Calculated properties

PbSc2GeO6 [R3, #146] | GGA-PBEsol | lowest zone-centre optic mode frequency (negative when imaginary) 72.14 cm^-1